Relaxed structures from a DFT study of the step In-O-H* + HfCl4 → In-O-HfCl3* + HCl (earlier: InMe3 binds at O-H and loses Me as CH4, then H2O replaces the grafted group's Me with OH, releasing CH4 (twice)) on α-cristobalite SiO2(101) with 4.9 single silanols per nm²

They can include metastable forms, forms that only their symmetry keeps from distorting, and reference structures, such as a clean host or a free molecule. Many lattices were held, and may come from another functional. Learned potentials proposed many of the starting structures, and made any amorphous part.

A slab (17 H, 1 In, 66 O and 32 Si atoms), relaxed in r2SCAN+rVV10 with the first 40 atoms held:
116
Lattice="12.8567 0 0 -2.0524 12.6918 0 0 0 20" pbc="T T F"
H 7.08 2.814 4.75
H 3.353 5.987 4.75
H -0.375 9.16 4.75
H 8.755 12.333 4.75
H 1.73 0.184 5.224
H 10.859 3.357 5.224
H 7.132 6.53 5.224
H 3.405 9.703 5.224
O 5.86 1.102 6.082
Si 6.589 2.542 6.105
O 2.133 4.275 6.082
Si 2.862 5.715 6.105
O 11.262 7.448 6.082
Si -0.866 8.888 6.105
O 7.535 10.621 6.082
Si 8.264 12.061 6.105
O 9.266 0.518 6.524
O 5.539 3.691 6.524
O 1.812 6.864 6.524
O 10.942 10.037 6.524
Si 2.254 0.294 6.593
O 0 2.816 6.648
Si 11.383 3.467 6.593
O 9.129 5.989 6.648
Si 7.656 6.64 6.593
O 5.402 9.162 6.648
Si 3.929 9.813 6.593
O 1.675 12.335 6.648
O 2.383 1.84 7.04
O 11.512 5.013 7.04
O 7.785 8.186 7.04
O 4.058 11.358 7.04
Si 5.232 0.017 7.095
Si 1.505 3.19 7.095
Si 10.634 6.363 7.095
Si 6.907 9.536 7.095
O 7.806 2.577 7.164
O 4.078 5.75 7.164
O 0.351 8.923 7.164
O 9.48 12.096 7.164
Si 9.11 1.721 7.599
O 10.409 2.678 7.617
Si 5.377 4.896 7.612
O 6.685 5.845 7.615
Si 1.646 8.063 7.6
O 2.954 9.015 7.618
Si 10.775 11.237 7.597
O -0.774 12.188 7.617
O 5.256 0.63 8.598
O 1.546 3.826 8.575
O 10.651 7.006 8.575
O 6.98 10.144 8.585
O 8.94 1.143 9.102
O 5.181 4.375 9.132
O 1.411 7.47 9.083
O 10.514 10.657 9.076
Si 4.577 0.35 10.038
O 0.115 2.129 9.973
Si 0.895 3.55 10.021
O 9.233 5.317 9.991
Si 10.004 6.743 10.026
O 5.528 8.44 9.977
Si 6.325 9.845 10.019
O 1.738 11.634 9.966
O 5.297 11.067 10.316
O 3.613 1.572 10.443
O -0.136 4.744 10.367
O 8.977 7.933 10.393
Si 9.442 1.355 10.627
Si 1.915 7.662 10.607
Si 11.065 10.833 10.586
Si 5.659 4.553 10.674
O -0.342 10.143 10.69
O 3.388 7.027 10.782
O 10.908 0.744 10.889
O 7.139 3.937 10.868
O 9.51 2.91 11.034
O 2.055 9.222 10.997
O -1.62 12.393 10.971
Si 12.472 1.085 11.116
O 2.049 3.556 11.149
Si 8.684 4.298 11.131
O 5.749 6.101 11.149
O 11.178 6.745 11.136
Si 4.897 7.478 11.132
Si 1.164 10.582 11.081
O 5.754 0.286 11.179
O 7.44 9.878 11.187
Si 5.097 12.215 11.414
Si -0.371 5.874 11.506
O 8.38 0.54 11.557
Si 3.371 2.718 11.575
O 4.643 3.719 11.613
O 0.901 6.873 11.593
Si 8.8 9.058 11.555
O 10.03 10.102 11.583
O 5.036 8.327 12.509
O 1.26 11.232 12.532
O -0.138 1.752 12.582
O 8.863 4.976 12.599
H 0.769 1.7 12.92
H 9.77 5.066 12.923
O -0.714 5.162 12.93
H 5.295 10.549 12.936
O 4.869 11.425 12.878
O 3.014 2.094 13.017
O 8.703 8.396 13.024
H -0.369 4.273 13.071
H 8.295 7.528 13.099
H 4.33 8.468 13.175
H 3.645 1.544 13.534
In 2.821 11.296 13.785
O 3.415 9.465 14.401
O 4.65 0.462 14.503
H 2.706 8.957 14.808
H 5.38 0.808 15.023

A slab (17 H, 1 In, 66 O and 32 Si atoms), relaxed in rev-vdW-DF2 with the first 40 atoms held:
116
Lattice="12.8567 0 0 -2.0524 12.6918 0 0 0 20" pbc="T T F"
H 7.08 2.814 4.75
H 3.353 5.987 4.75
H -0.375 9.16 4.75
H 8.755 12.333 4.75
H 1.73 0.184 5.224
H 10.859 3.357 5.224
H 7.132 6.53 5.224
H 3.405 9.703 5.224
O 5.86 1.102 6.082
Si 6.589 2.542 6.105
O 2.133 4.275 6.082
Si 2.862 5.715 6.105
O 11.262 7.448 6.082
Si -0.866 8.888 6.105
O 7.535 10.621 6.082
Si 8.264 12.061 6.105
O 9.266 0.518 6.524
O 5.539 3.691 6.524
O 1.812 6.864 6.524
O 10.942 10.037 6.524
Si 2.254 0.294 6.593
O 0 2.816 6.648
Si 11.383 3.467 6.593
O 9.129 5.989 6.648
Si 7.656 6.64 6.593
O 5.402 9.162 6.648
Si 3.929 9.813 6.593
O 1.675 12.335 6.648
O 2.383 1.84 7.04
O 11.512 5.013 7.04
O 7.785 8.186 7.04
O 4.058 11.358 7.04
Si 5.232 0.017 7.095
Si 1.505 3.19 7.095
Si 10.634 6.363 7.095
Si 6.907 9.536 7.095
O 7.806 2.577 7.164
O 4.078 5.75 7.164
O 0.351 8.923 7.164
O 9.48 12.096 7.164
Si 9.111 1.716 7.622
O 10.419 2.678 7.649
Si 5.378 4.891 7.634
O 6.694 5.846 7.647
Si 1.647 8.058 7.622
O 2.964 9.016 7.65
Si 10.776 11.232 7.619
O -0.764 12.189 7.648
O 5.255 0.641 8.609
O 1.551 3.837 8.586
O 10.653 7.018 8.585
O 6.985 10.152 8.597
O 8.926 1.127 9.133
O 1.397 7.451 9.112
O 10.495 10.642 9.104
O 5.17 4.361 9.163
O 0.117 2.113 9.989
Si 0.886 3.554 10.037
O 9.232 5.305 10.007
Si 9.994 6.749 10.042
O 5.528 8.429 10.002
Si 6.318 9.852 10.039
O 1.744 11.617 9.988
Si 4.569 0.355 10.059
O 5.267 11.075 10.324
O -0.173 4.745 10.373
O 8.943 7.938 10.406
O 3.576 1.574 10.458
Si 1.922 7.635 10.644
Si 11.073 10.81 10.62
Si 9.453 1.333 10.666
Si 5.668 4.533 10.715
O -0.333 10.088 10.702
O 3.398 6.972 10.81
O 10.921 0.69 10.917
O 7.15 3.886 10.899
O 2.093 9.203 11.044
O -1.573 12.376 11.012
O 9.558 2.898 11.081
Si 1.171 10.559 11.117
O 5.744 0.32 11.22
Si 12.489 1.065 11.153
O 2.036 3.587 11.188
Si 8.699 4.282 11.17
O 5.789 6.089 11.202
O 11.166 6.775 11.173
Si 4.906 7.463 11.174
O 7.427 9.906 11.231
Si -0.393 5.866 11.54
Si 5.08 12.213 11.455
O 8.384 0.529 11.62
Si 3.351 2.717 11.615
Si 8.783 9.052 11.598
O 10.034 10.091 11.641
O 4.647 3.706 11.675
O 0.903 6.852 11.652
O -0.132 1.75 12.628
O 8.873 4.978 12.646
O 5.027 8.331 12.558
O 1.235 11.219 12.579
H 5.257 10.494 12.94
O 4.844 11.391 12.917
H 0.787 1.698 12.972
H 9.791 5.03 12.983
O -0.767 5.132 12.963
O 2.969 2.079 13.062
H -0.419 4.23 13.096
H 8.326 7.458 13.118
O 8.67 8.368 13.07
H 4.31 8.436 13.236
H 3.606 1.524 13.589
In 2.788 11.255 13.865
O 3.368 9.398 14.475
O 4.603 0.436 14.582
H 2.626 8.895 14.852
H 5.34 0.774 15.118

A slab (17 H, 1 In, 66 O and 32 Si atoms), relaxed in PBEsol with the first 40 atoms held:
116
Lattice="12.8567 0 0 -2.0524 12.6918 0 0 0 20" pbc="T T F"
H 7.08 2.814 4.75
H 3.353 5.987 4.75
H -0.375 9.16 4.75
H 8.755 12.333 4.75
H 1.73 0.184 5.224
H 10.859 3.357 5.224
H 7.132 6.53 5.224
H 3.405 9.703 5.224
O 5.86 1.102 6.082
Si 6.589 2.542 6.105
O 2.133 4.275 6.082
Si 2.862 5.715 6.105
O 11.262 7.448 6.082
Si -0.866 8.888 6.105
O 7.535 10.621 6.082
Si 8.264 12.061 6.105
O 9.266 0.518 6.524
O 5.539 3.691 6.524
O 1.812 6.864 6.524
O 10.942 10.037 6.524
Si 2.254 0.294 6.593
O 0 2.816 6.648
Si 11.383 3.467 6.593
O 9.129 5.989 6.648
Si 7.656 6.64 6.593
O 5.402 9.162 6.648
Si 3.929 9.813 6.593
O 1.675 12.335 6.648
O 2.383 1.84 7.04
O 11.512 5.013 7.04
O 7.785 8.186 7.04
O 4.058 11.358 7.04
Si 5.232 0.017 7.095
Si 1.505 3.19 7.095
Si 10.634 6.363 7.095
Si 6.907 9.536 7.095
O 7.806 2.577 7.164
O 4.078 5.75 7.164
O 0.351 8.923 7.164
O 9.48 12.096 7.164
Si 9.112 1.719 7.62
O 10.417 2.677 7.637
Si 5.381 4.897 7.635
O 6.694 5.845 7.633
Si 1.646 8.061 7.615
O 2.961 9.015 7.638
Si 10.776 11.235 7.613
O -0.766 12.188 7.636
O 5.247 0.619 8.614
O 1.55 3.817 8.591
O 10.662 7.008 8.582
O 7 10.131 8.598
O 8.938 1.162 9.143
O 1.391 7.467 9.106
O 10.494 10.672 9.105
O 5.193 4.427 9.186
O 0.102 2.11 9.995
Si 0.884 3.538 10.039
O 9.217 5.302 9.986
Si 9.988 6.737 10.026
O 5.487 8.449 9.997
Si 6.318 9.844 10.03
O 1.695 11.643 10.011
Si 4.564 0.351 10.064
O 5.295 11.091 10.279
O -0.164 4.738 10.363
O 8.947 7.932 10.37
O 3.617 1.6 10.459
Si 1.874 7.662 10.646
Si 11.023 10.833 10.634
Si 9.413 1.367 10.691
O -0.381 10.13 10.741
Si 5.631 4.618 10.753
O 3.351 7.025 10.841
O 10.886 0.77 10.985
O 7.116 4.013 10.998
O 2.022 9.225 11.047
O 9.465 2.923 11.129
Si 1.124 10.59 11.138
O -1.651 12.39 11.058
O 5.738 0.283 11.217
Si 12.462 1.104 11.185
O 2.024 3.564 11.193
Si 8.682 4.344 11.198
O 11.149 6.755 11.162
Si 4.845 7.543 11.199
O 7.407 9.865 11.233
O 5.708 6.162 11.276
Si 5.079 12.185 11.439
Si -0.409 5.853 11.523
O 8.354 0.528 11.619
Si 3.356 2.725 11.619
O 0.865 6.858 11.642
Si 8.765 9.014 11.582
O 9.986 10.084 11.629
O 4.612 3.757 11.678
O 4.924 8.497 12.53
O -0.108 1.813 12.636
O 8.964 5.085 12.635
O 1.212 11.227 12.605
H 5.111 10.333 12.758
H 0.828 1.768 12.941
O -0.799 5.107 12.933
H 9.909 5.088 12.911
O 4.845 11.299 12.854
H -0.473 4.19 13.037
H 8.569 7.304 13.011
O 8.64 8.279 13.021
O 2.991 2.075 13.058
H 4.222 8.574 13.254
H 3.631 1.493 13.569
In 2.822 11.272 13.798
O 3.324 9.402 14.416
O 4.623 0.445 14.5
H 2.53 8.902 14.675
H 5.368 0.815 15.002

A slab (3 Cl, 16 H, 1 Hf, 1 In, 66 O and 32 Si atoms), relaxed in r2SCAN+rVV10 with the first 40 atoms held:
119
Lattice="12.8567 0 0 -2.0524 12.6918 0 0 0 22" pbc="T T F"
H 7.08 2.814 4.75
H 3.353 5.987 4.75
H -0.375 9.16 4.75
H 8.755 12.333 4.75
H 1.73 0.184 5.224
H 10.859 3.357 5.224
H 7.132 6.53 5.224
H 3.405 9.703 5.224
O 5.86 1.102 6.082
Si 6.589 2.542 6.105
O 2.133 4.275 6.082
Si 2.862 5.715 6.105
O 11.262 7.448 6.082
Si -0.866 8.888 6.105
O 7.535 10.621 6.082
Si 8.264 12.061 6.105
O 9.266 0.518 6.524
O 5.539 3.691 6.524
O 1.812 6.864 6.524
O 10.942 10.037 6.524
Si 2.254 0.294 6.593
O 0 2.816 6.648
Si 11.383 3.467 6.593
O 9.129 5.989 6.648
Si 7.656 6.64 6.593
O 5.402 9.162 6.648
Si 3.929 9.813 6.593
O 1.675 12.335 6.648
O 2.383 1.84 7.04
O 11.512 5.013 7.04
O 7.785 8.186 7.04
O 4.058 11.358 7.04
Si 5.232 0.017 7.095
Si 1.505 3.19 7.095
Si 10.634 6.363 7.095
Si 6.907 9.536 7.095
O 7.806 2.577 7.164
O 4.078 5.75 7.164
O 0.351 8.923 7.164
O 9.48 12.096 7.164
Si 9.11 1.72 7.599
O 10.407 2.679 7.616
Si 5.375 4.889 7.602
O 6.677 5.85 7.618
Si 1.653 8.066 7.601
O 2.958 9.022 7.616
Si 10.776 11.237 7.596
O -0.774 12.189 7.616
O 5.255 0.671 8.578
O 1.522 3.841 8.57
O 10.652 6.997 8.579
O 6.92 10.169 8.582
O 8.956 1.116 9.092
O 5.17 4.298 9.091
O 1.496 7.488 9.1
O 10.529 10.636 9.071
O 1.778 11.665 9.938
Si 4.575 0.402 10.018
O 0.12 2.181 10.028
Si 0.895 3.603 10.037
O 9.213 5.354 10.033
Si 10.012 6.759 10.039
O 5.569 8.5 10.1
Si 6.329 9.932 10.053
O 3.574 1.593 10.425
O -0.114 4.812 10.394
O 9.004 7.98 10.376
O 5.289 11.113 10.429
Si 9.49 1.357 10.605
Si 5.703 4.448 10.614
Si 1.974 7.718 10.63
Si -1.738 10.843 10.564
O -0.285 10.157 10.663
O 7.178 3.824 10.774
O 10.941 0.714 10.87
O 9.599 2.923 10.949
O 3.453 7.091 10.875
O -1.571 12.408 10.905
O 5.829 6.021 11
O 2.126 9.281 10.999
O 5.758 0.391 11.148
Si 12.499 1.081 11.127
O 2.085 3.635 11.127
Si 8.698 4.256 11.115
Si 5.001 7.381 11.114
Si 1.211 10.627 11.066
O 11.177 6.772 11.154
O 7.503 9.982 11.157
Si -0.34 5.95 11.531
Si 8.836 9.113 11.515
Si 5.085 12.328 11.469
O 8.411 0.601 11.565
Si 3.363 2.744 11.565
O 4.688 3.68 11.6
O 0.925 6.956 11.581
O 10.1 10.11 11.59
O 1.279 11.316 12.497
O -0.132 1.649 12.625
O 8.762 4.831 12.622
O 5.309 8.007 12.657
H 6.234 8.319 12.739
H 0.783 1.684 12.944
O 8.553 8.332 12.907
O 2.962 2.138 12.999
H 9.619 5.065 12.995
O -0.661 5.311 12.984
O 4.776 11.713 12.985
H 0.011 4.782 13.423
H 5.452 11.171 13.462
H 3.579 1.646 13.593
H 8.412 8.845 13.711
In 2.719 11.499 13.862
Cl 3.176 6.357 14.067
O 4.469 0.631 14.617
O 3.168 9.699 14.616
Hf 4.381 8.292 14.706
Cl 6.407 9.787 14.715
H 5.158 0.981 15.19
Cl 4.695 7.762 16.956

A slab (3 Cl, 16 H, 1 Hf, 1 In, 66 O and 32 Si atoms), relaxed in rev-vdW-DF2 with the first 40 atoms held:
119
Lattice="12.8567 0 0 -2.0524 12.6918 0 0 0 22" pbc="T T F"
H 7.08 2.814 4.75
H 3.353 5.987 4.75
H -0.375 9.16 4.75
H 8.755 12.333 4.75
H 1.73 0.184 5.224
H 10.859 3.357 5.224
H 7.132 6.53 5.224
H 3.405 9.703 5.224
O 5.86 1.102 6.082
Si 6.589 2.542 6.105
O 2.133 4.275 6.082
Si 2.862 5.715 6.105
O 11.262 7.448 6.082
Si -0.866 8.888 6.105
O 7.535 10.621 6.082
Si 8.264 12.061 6.105
O 9.266 0.518 6.524
O 5.539 3.691 6.524
O 1.812 6.864 6.524
O 10.942 10.037 6.524
Si 2.254 0.294 6.593
O 0 2.816 6.648
Si 11.383 3.467 6.593
O 9.129 5.989 6.648
Si 7.656 6.64 6.593
O 5.402 9.162 6.648
Si 3.929 9.813 6.593
O 1.675 12.335 6.648
O 2.383 1.84 7.04
O 11.512 5.013 7.04
O 7.785 8.186 7.04
O 4.058 11.358 7.04
Si 5.232 0.017 7.095
Si 1.505 3.19 7.095
Si 10.634 6.363 7.095
Si 6.907 9.536 7.095
O 7.806 2.577 7.164
O 4.078 5.75 7.164
O 0.351 8.923 7.164
O 9.48 12.096 7.164
Si 9.111 1.715 7.621
O 10.416 2.681 7.647
Si 5.377 4.884 7.623
Si 1.656 8.061 7.626
O 2.967 9.024 7.647
Si 10.776 11.231 7.62
O -0.765 12.188 7.648
O 6.686 5.852 7.65
O 5.253 0.682 8.589
O 1.526 3.855 8.579
O 10.646 7.018 8.586
O 6.905 10.194 8.584
O 8.949 1.098 9.122
O 5.163 4.272 9.117
O 1.505 7.467 9.136
O 10.511 10.626 9.107
Si 4.566 0.418 10.041
O 0.132 2.161 10.041
O 1.785 11.657 9.976
Si 0.886 3.609 10.051
O 9.212 5.349 10.05
Si 9.997 6.776 10.055
O 5.579 8.51 10.144
Si 6.312 9.968 10.068
O 3.536 1.608 10.435
O -0.157 4.81 10.398
O 8.953 7.987 10.393
O 5.241 11.139 10.44
Si 9.506 1.341 10.642
Si 5.719 4.426 10.645
Si -1.729 10.816 10.608
Si 1.994 7.694 10.681
O -0.272 10.106 10.68
O 7.196 3.773 10.807
O 10.958 0.669 10.907
O 3.482 7.06 10.947
O 9.653 2.917 10.983
O 5.89 6.01 11.015
O -1.532 12.386 10.966
O 2.163 9.266 11.056
Si 1.22 10.608 11.112
O 5.746 0.45 11.19
Si 12.521 1.067 11.169
O 2.072 3.677 11.164
Si 8.719 4.243 11.152
O 11.171 6.826 11.179
Si 5.042 7.371 11.172
O 7.517 10.083 11.151
Si 8.797 9.135 11.536
Si 5.065 12.347 11.515
O 8.419 0.604 11.627
Si 3.345 2.754 11.602
Si -0.366 5.947 11.558
O 0.934 6.927 11.64
O 4.693 3.679 11.657
O 10.115 10.075 11.66
O 1.25 11.299 12.559
O -0.109 1.669 12.669
O 8.785 4.827 12.67
O 5.414 7.963 12.729
H 6.394 8.147 12.805
O 8.393 8.352 12.925
H 0.821 1.691 12.987
O 2.918 2.133 13.038
H 9.666 5.017 13.045
O -0.743 5.283 13.005
O 4.748 11.717 13.035
H -0.148 4.613 13.382
H 5.444 11.186 13.524
H 3.534 1.626 13.641
H 8.269 8.897 13.729
In 2.687 11.459 13.95
Cl 3.244 6.331 14.152
O 4.394 0.605 14.696
O 3.182 9.659 14.701
Hf 4.449 8.279 14.769
Cl 6.42 9.872 14.8
H 5.083 0.958 15.284
Cl 4.818 7.728 17.012

A slab (3 Cl, 16 H, 1 Hf, 1 In, 66 O and 32 Si atoms), relaxed in PBEsol with the first 40 atoms held:
119
Lattice="12.8567 0 0 -2.0524 12.6918 0 0 0 22" pbc="T T F"
H 7.08 2.814 4.75
H 3.353 5.987 4.75
H -0.375 9.16 4.75
H 8.755 12.333 4.75
H 1.73 0.184 5.224
H 10.859 3.357 5.224
H 7.132 6.53 5.224
H 3.405 9.703 5.224
O 5.86 1.102 6.082
Si 6.589 2.542 6.105
O 2.133 4.275 6.082
Si 2.862 5.715 6.105
O 11.262 7.448 6.082
Si -0.866 8.888 6.105
O 7.535 10.621 6.082
Si 8.264 12.061 6.105
O 9.266 0.518 6.524
O 5.539 3.691 6.524
O 1.812 6.864 6.524
O 10.942 10.037 6.524
Si 2.254 0.294 6.593
O 0 2.816 6.648
Si 11.383 3.467 6.593
O 9.129 5.989 6.648
Si 7.656 6.64 6.593
O 5.402 9.162 6.648
Si 3.929 9.813 6.593
O 1.675 12.335 6.648
O 2.383 1.84 7.04
O 11.512 5.013 7.04
O 7.785 8.186 7.04
O 4.058 11.358 7.04
Si 5.232 0.017 7.095
Si 1.505 3.19 7.095
Si 10.634 6.363 7.095
Si 6.907 9.536 7.095
O 7.806 2.577 7.164
O 4.078 5.75 7.164
O 0.351 8.923 7.164
O 9.48 12.096 7.164
Si 9.114 1.718 7.614
O 10.413 2.684 7.635
Si 5.38 4.888 7.619
O 6.683 5.854 7.637
Si 1.658 8.063 7.623
O 2.963 9.026 7.636
Si 10.778 11.235 7.617
O -0.766 12.188 7.637
O 5.244 0.663 8.592
O 1.531 3.854 8.572
O 10.632 7.016 8.584
O 6.879 10.186 8.58
O 8.977 1.111 9.119
O 5.193 4.299 9.124
O 1.525 7.486 9.14
O 10.525 10.659 9.115
Si 4.564 0.428 10.048
O 0.124 2.169 10.018
Si 0.882 3.609 10.034
O 1.771 11.679 10.024
O 9.171 5.393 10.059
Si 9.987 6.796 10.055
Si 6.301 9.997 10.071
O 5.556 8.554 10.196
O 3.55 1.633 10.423
O -0.161 4.809 10.365
O 8.967 8.017 10.401
O 5.249 11.18 10.442
Si 9.499 1.389 10.641
Si -1.752 10.855 10.628
Si 5.701 4.471 10.664
Si 1.969 7.713 10.697
O -0.297 10.162 10.735
O 7.175 3.842 10.892
O 10.948 0.749 10.971
O 9.621 2.966 10.952
O 5.843 6.052 11.037
O 3.46 7.118 11.011
O -1.576 12.419 11.003
O 2.059 3.681 11.146
O 2.108 9.28 11.076
O 7.528 10.134 11.116
O 5.746 0.476 11.187
Si 12.518 1.121 11.187
Si 8.711 4.293 11.175
O 11.171 6.828 11.162
Si 5.021 7.418 11.223
Si 1.2 10.637 11.156
Si -0.381 5.929 11.531
Si 8.778 9.169 11.527
Si 5.069 12.387 11.51
O 8.409 0.656 11.615
Si 3.333 2.769 11.588
O 0.911 6.913 11.628
O 4.663 3.714 11.651
O 10.095 10.101 11.669
O 1.26 11.301 12.61
O -0.044 1.773 12.653
O 8.874 4.859 12.687
O 5.443 7.995 12.769
H 6.439 8.161 12.806
H 0.908 1.791 12.925
O 8.312 8.414 12.911
O 2.895 2.142 13.013
H 9.789 5.037 12.99
O -0.773 5.223 12.952
O 4.759 11.781 13.034
H -0.331 4.384 13.176
H 5.457 11.246 13.536
H 3.511 1.623 13.629
H 8.12 9.007 13.677
In 2.724 11.558 13.938
Cl 3.175 6.577 14.249
O 4.363 0.703 14.626
Cl 6.49 10.022 14.719
Hf 4.517 8.43 14.778
O 3.302 9.847 14.793
H 5.058 1.123 15.16
Cl 5.028 7.861 16.972
